## surface reaction Si(CH3)(OH)_ads → CH3_ads + SiOH_ads over Ru(0001)
harmonic transition-state theory on r²SCAN+rVV10//rev-vdW-DF2 results
remark: the same calculation in rev-vdW-DF2 missed its lab check on barriers
log10(k1/s⁻¹), forward step, T = 200 °C: 9.4
log10(k1/s⁻¹), forward step, T = 300 °C: 10.1
log10(k1/s⁻¹), forward step, T = 400 °C: 10.5
log₁₀(k_−1/s⁻¹), reverse step, per site with θ = 1 for each reacting adsorbate, T = 300 °C: 5.6